{"compound": "interstitial C at the coincidence interface of B20 CoSi(001) with O-terminated α-quartz SiO2(0001)", "system": "areal solute density 1/1.54 nm⁻², commensurate 8:7 surface cells, θ = 0°, ε(SiO2) = 2.9%, 1.8%", "method": "r2SCAN meta-GGA", "remark": "this method missed its lab check; an idealized interface, with no sites tried inside the SiO2; the partner has distorted; may not be fully relaxed; the host has moments that may be an artifact; the interface was relaxed in a higher electronic state; the fracture surfaces are metastable; the conductor would break within itself first; the bare oxygen-rich face may have a lower form", "effect of solute on work of separation, per solute atom, Rice-Wang (positive = cohesion-enhancing, negative = embrittling), CoSi-side fracture surface carrying the solute [eV]": 0.27, "shift in the work of separation per unit interface area due to segregation, for cleavage leaving the solute on CoSi [J m⁻²]": 0.03}
{"compound": "W at the Mo(110)/Si-terminated 3C-SiC(111) coincidence interface", "system": "areal solute density 1/0.84 nm⁻², commensurate 6:5 surface cells, θ = 19.5°, ε(SiC) = 2.3%, 0.2%", "method": "RPBE", "remark": "the same calculation in r2SCAN missed its lab check; an idealized interface, with no sites tried inside the SiC", "solute-induced change in the work of separation per solute atom in the Rice-Wang model, solute on the Mo side after fracture (negative = embrittling) [eV]": -0.01}
{"compound": "tungsten impurity at the CSL Σ3 (111)[1-10] symmetric tilt boundary in face-centred cubic copper", "system": "solute concentration at the boundary of 1 atom/0.66 nm²", "method": "GGA-PBEsol", "remark": "only its sign in r2SCAN was checked against measurements", "ΔW_sep per solute atom (Rice-Wang), solute at the most stable site of either fracture surface, negative for embrittlement [eV]": 0.05}
{"compound": "Si segregant at the coincidence interface between Cu(111) and β-Si3N4(0001)", "system": "areal solute density 1/0.50 nm⁻², commensurate 9:1 surface cells, θ = 0°, ε(Si3N4) = -0.3%, -0.3%", "method": "r2SCAN meta-GGA", "remark": "this method missed its lab check; an idealized interface, with no sites tried inside the Si3N4; the conductor would break within itself first; the fracture surfaces are metastable", "solute-induced change in the work of separation per solute atom in the Rice-Wang model, solute on the Cu side after fracture (negative = embrittling) [eV]": -0.16, "change in the Griffith work of interfacial separation due to the solute (solute on the Cu fracture surface) [J m⁻²]": -0.05}
{"compound": "MnP-type NiSi with Co substituted on Si sites at the (110) twin boundary", "system": "solute concentration at the boundary of 1 atom/0.68 nm²", "method": "GGA-PBEsol", "remark": "not checked against measurements; the fracture surfaces are metastable", "ΔW_sep per solute atom (Rice-Wang), solute at the most stable site of either fracture surface, negative for embrittlement [eV]": 0.01}
{"compound": "P at the coincidence interface of Mo(110) with N-terminated TiN(111)", "system": "one solute atom per 0.98 nm², matched at 14:13 surface cells, rotated by 0.8°, TiN strained by 0.2% and -2.7%", "method": "r2SCAN meta-GGA", "remark": "this method missed its lab check; an idealized interface, with no sites tried inside the TiN; the fracture surfaces are metastable", "solute-induced change in the work of separation per solute atom in the Rice-Wang model, solute on the Mo side after fracture (negative = embrittling) [eV]": -1.97, "change in the Griffith work of interfacial separation due to the solute (solute on the Mo fracture surface) [J m⁻²]": -0.32}
{"compound": "arsenic substituting for silicon at the Σ5 (210)[001] symmetric tilt grain boundary in fluorite NiSi2", "system": "solute concentration at the boundary of 1 atom/1.30 nm²", "method": "GGA-PBEsol", "remark": "not checked against measurements; the cut leaves faces that lie above the crystal's plain ones", "ΔW_sep per solute atom (Rice-Wang), solute at the most stable site of either fracture surface, negative for embrittlement [eV]": -0.98}
{"compound": "interstitial boron impurity at the Σ5 (210)[001] symmetric tilt grain boundary of CsCl-type RuAl", "system": "solute concentration at the boundary of 1 atom/1.19 nm²", "method": "r2SCAN meta-GGA", "remark": "not checked against measurements; the host has moments that may be an artifact", "ΔW_sep per solute atom (Rice-Wang), solute at the most stable site of either fracture surface, negative for embrittlement [eV]": -0.20, "ΔW_sep (solute at its lowest-energy fracture-surface site) [J m⁻²]": -0.03, "fracture-surface segregation energy, lowest over the sites of both surfaces, relative to interstitial solute in bulk RuAl (negative = attractive) [eV]": -1.40}